DFT results

the gas-phase ion-pair formation e⁻ + SnPhCl3 → SnPhCl2⁺ + Cl⁻ + e⁻ was studied in r2SCAN-D4//ωB97X-D3(BJ) (remark: not checked against measurements), where its thermochemical threshold at 0 K equals 7.56 eV.
the gas-phase dissociative ionization e⁻ + Bi(SiH3) → Bi⁺ + SiH3 + 2 e⁻ was studied in CCSD(T)//ωB97X-D3(BJ) (remark: not checked against measurements; an atom's spin-orbit lowering may be too small), where its thermochemical threshold at 0 K equals 9.15 eV.
Within r2SCAN-D4//ωB97X-D3(BJ), the gas-phase dissociative electron attachment e⁻ + AlH(NEtMe) → Al(NEtMe) + H⁻ (remark: not checked against measurements) is found to have a thermochemical threshold at 0 K of 1.31 eV.
Within PBE0-D3(BJ)//ωB97X-D3(BJ), the gas-phase dissociative ionization e⁻ + MoO(acac)2 → Mo(acac)2⁺ + O + 2 e⁻ (acac: acetylacetonato) (remark: not checked against measurements) is found to have a thermochemical threshold at 0 K of 11.56 eV.
the gas-phase dissociative ionization e⁻ + SnFI → SnI⁺ + F + 2 e⁻ was studied in B2GP-PLYP-D3(BJ)//ωB97X-D3(BJ) (remark: not checked against measurements), where its thermochemical threshold at 0 K equals 11.86 eV.
dissociative electron ionisation of isolated Si(CF3) (products: Si⁺, CF3, 2 e⁻) was studied in ωB97M-V//ωB97X-D3(BJ) (remark: not checked against measurements), where its thermochemical threshold at 0 K equals 10.83 eV.
the gas-phase EI fragmentation Ag(PH3) + e⁻ → [PH3]⁺ + Ag + 2e⁻ was studied in B2GP-PLYP-D3(BJ)//ωB97X-D3(BJ) (remark: not checked against measurements), where its thermochemical threshold at 0 K equals 9.90 eV.
Within PBE0-D3(BJ)//ωB97X-D3(BJ), the gas-phase dissociative ionization e⁻ + BCl3(OMe2) → BCl2(OMe2) + Cl⁺ + 2 e⁻ (remark: not checked against measurements) is found to have a thermochemical threshold at 0 K of 17.80 eV.